DFT results

Compound  Symmetry  System  Method  Formation energy [eV]
Ac2CoCuO6  C2/m  neutral Cu vacancy, 40-atom cell, from the pure elements  GGA-PBEsol  1.27
Al2AgTi  P4/mmm  v_Ti^{×}, 32-atom cell, chemical potentials of the pure elements  GGA-PBEsol  1.89